Simulation summary

When Au₂Ba₂In [Cmmm, No. 65] is calculated with DFT (r2SCAN), the ρ × λ (worst axis) is 20.9 ×10⁻¹⁶ Ω m².

When Ag₄In₄La₃ [Immm, No. 71] is calculated with DFT (r2SCAN), the ρ × λ (worst axis) is 33.4 ×10⁻¹⁶ Ω m² and the spin polarization P of the electric current is 5 %.

We ran DFT (r2SCAN) on Ga₂La₂Zn₁₅ [R3̄m, No. 166] and found that its ρ × λ (worst axis) is 22.8 ×10⁻¹⁶ Ω m².

We ran DFT (r2SCAN) on Pd₈Si₂Sn [C2/m, No. 12] and found that its ρ × λ (worst axis) is 18.8 ×10⁻¹⁶ Ω m².

When GaInPt₆ [P4/mmm, No. 123] is calculated with DFT (r2SCAN), the ρ × λ (worst axis) is 11.5 ×10⁻¹⁶ Ω m².

We ran DFT (r2SCAN) on Y2IrInC [P4/mmm] and found that its ρ × λ (worst axis) is 15.8 ×10⁻¹⁶ Ω m².

When InPdTb [P6̄2m, No. 189] is calculated with DFT (r2SCAN), the ρ × λ (worst axis) is 24.1 ×10⁻¹⁶ Ω m².

We ran DFT (r2SCAN) on GaPdY [Pnma, No. 62] and found that its ρ × λ (worst axis) is 25.0 ×10⁻¹⁶ Ω m².